Simulation summary

Formula; Theory; Remark; Result
a-Ta0.8Mg0.2O2.2/SiGe3 stack; dielectric-dependent PBE0; "a learned potential made the glass; this method failed its lab check"; computed E_g (insulator) 5.911 eV
Sr2Si(001)/RbLuO2(10-11) interface; r2SCAN+rVV10; -; "ideal work of separation (W_sep) 0.70 J/m²; shortest film–substrate distance 2.44 Å; interfacial dipole 3.13 eV"